Simulation summary

With r²SCAN+rVV10, we obtain for BrI₂Pu [Immm] a magnetisation μ_0M of 0.35 T.

Calculations on F₆LiMn₂ [C2] with r²SCAN+U yield a magnetisation μ_0M of 0.97 T.

With r²SCAN, we obtain for Ni2Rh3Pt8 [P-1] a magnetisation μ_0M of 0.42 T and a spin polarization of the density of states at the Fermi level of -12 %.

With r²SCAN, we obtain for LiBa4Y2Cu5O14 [Fmm2] a magnetisation μ_0M of 0.001 T and a spin polarization of the density of states at the Fermi level of -5 %.